Computed values

| Compound | Space group | Functional | Remark | Result |
|---|---|---|---|---|
| LiICl2 | #194 | LDA | doubtful: the gap is so narrow that the bands may be inverted | directionally averaged hole effective mass (harmonic mean) 0.765 mₑ |
| CrCo7 | P-6m2 | r²SCAN | doubtful | magnetic moment per atom 1.01 Bohr magnetons per atom |